Crystal  Symmetry  Case  measured  Functional  Result
tetragonal Mn2Al intermetallic  #139  biaxially strained by +1% in the (110) plane  -  DFT-r2SCAN  electronic DOS in a window of about ±0.2 eV centered on the Fermi energy 0.930 states/eV per atom; Fermi-surface average of vF 2.215 10⁵ m/s; strain-induced change in total energy 3.197 meV/atom; ⟨σ∥⟩ (tension positive) 4.387 GPa
B20 MnSi  P213  -  saturation moment per atom 0.2 μB (magnetization measurement)  OFR2  total magnetic moment per atom 0.5 μB per atom